| formula | space group | case | theory | remark | E_form [eV] |
|---|---|---|---|---|---|
| Cd₇HgS₇Se | R3m | neutral interstitial S (Sᵢ), 48 atoms per supercell, pure elements as reference | PBEsol | - | 1.31 |
| Zr₃GeO₈ | I4̄2m | neutral Li at an interstitial site (Liᵢ), 24 atoms per supercell, pure elements as reference | r2SCAN-L | doubtful: it includes the strain energy of another functional's geometry | 1.58 |
| Y₂PdGa | Fm3̄m | neutral Pd-on-Y antisite defect (PdY), 32 atoms per supercell, pure elements as reference | HSE06 | doubtful: it includes the strain energy of another functional's geometry | 0.84 |
| Zr4PtGa3 | Pmm2 | neutral Ga interstitial, 32-atom cell, from the pure elements | HSE06 | doubtful: it includes the strain energy of another functional's geometry | 1.42 |
| Al₄GeSiO₁₀ | Amm2 | neutral O vacancy (VO) (site 5 of 6), 48 atoms per supercell, pure elements as reference | LAK | doubtful: it includes the strain energy of another functional's geometry | 5.28 |
| Sr₂Pt₃Ga₄Sn | P4̄m2 | neutral Pt vacancy (VPt) (5-fold site), 30 atoms per supercell, pure elements as reference | r2SCAN+D3(BJ)-ATM | - | 2.47 |
| Hf₄GaAlN₂ | P6̄m2 | neutral Al vacancy (VAl), 32 atoms per supercell, pure elements as reference | PBEsol | - | 3.22 |
| TaNbSi3C5 | P3m1 | neutral Ta-on-Nb antisite, 40-atom cell, from the pure elements | r2SCAN | - | -0.16 |
| ScInAlN₃ | P3m1 | neutral Sc-on-In antisite defect (ScIn) (site 1 of 2), 36 atoms per supercell, pure elements as reference | SevenNet-0 (machine-learned potential) | - | -3.66 |
| Mg₃BN₃ | P4/mmm | neutral B vacancy (VB), 56 atoms per supercell, pure elements as reference | PBEsol | - | 5.07 |
| Ga7Al3 | P-1 | neutral Ga vacancy (site 3 of 4), 30-atom cell, Ga-rich | HSE06 | doubtful: it includes the strain energy of another functional's geometry | 0.15 |
| Fe₅Pt₃ | Cmmm | neutral Fe vacancy (VFe) (site 3 of 3), 32-atom cell, Pt-rich growth conditions | r2SCAN+rVV10 | - | 1.28 |
| Hf₂Ti₂GeSi₇ | C2 | neutral Si vacancy (VSi) (next to 1 Ge, 3 Hf, 4 Si and 2 Ti), 24 atoms per supercell, pure elements as reference | r2SCAN | - | 2.26 |
| Mo₂S₃Te | C2/m | neutral Mo vacancy (VMo) (next to 4 S and 2 Te), 24 atoms per supercell, pure elements as reference | rVV10 | - | 4.17 |
| MgIrCu₂ | P4/mmm | neutral Mg-on-Cu antisite defect (MgCu), 32 atoms per supercell, pure elements as reference | PBEsol | - | -0.15 |
| InAl₃P₃Sb | R3m | neutral Al vacancy (VAl) (next to 1 P and 3 Sb), 32 atoms per supercell, pure elements as reference | HSE06 | doubtful: it includes the strain energy of another functional's geometry | 2.90 |
| Y₂PdAuAl₄ | Amm2 | neutral Y-on-Al antisite defect (YAl) (5-fold site), 32 atoms per supercell, pure elements as reference | TPSS | doubtful: it includes the strain energy of another functional's geometry | 1.61 |
| ScGaO₃ | P6₃/mmc | neutral Sc-on-Ga antisite defect (ScGa), 30 atoms per supercell, pure elements as reference | MACE-MPA-0 (machine-learned potential) | - | -4.70 |
| MgTa₃B₈ | P6/mmm | neutral H at an interstitial site (Hᵢ), 48 atoms per supercell, pure elements as reference | OFR2 | doubtful: it includes the strain energy of another functional's geometry | 0.95 |
| In₇AlAs₈ | Pmm2 | neutral Al-on-In antisite defect (AlIn) (site 2 of 5), 32 atoms per supercell, pure elements as reference | PBEsol | doubtful: it includes the strain energy of another functional's geometry | -0.43 |
| Cs₂ZrCl₄Br₂ | C2/m | neutral Cs vacancy (VCs), 36 atoms per supercell, pure elements as reference | PET-OMat-S+D3(BJ) (machine-learned potential) | - | 4.38 |
| VFe₂Pt₉ | P4/mmm | neutral vanadium-on-Pt antisite defect (site 1 of 4), 48 atoms per supercell, pure elements as reference | r2SCAN+rVV10 | doubtful: it includes the strain energy of another functional's geometry | -0.45 |
| LaPdAgSn₂ | P4/nmm | neutral Pd vacancy (VPd), 30 atoms per supercell, pure elements as reference | PET-OMat-S (machine-learned potential) | - | 1.33 |
| Hf₃Rh₂NiInAl₂ | Cm | neutral Rh vacancy (VRh), 27 atoms per supercell, pure elements as reference | HSE06 | doubtful: it includes the strain energy of another functional's geometry | 3.51 |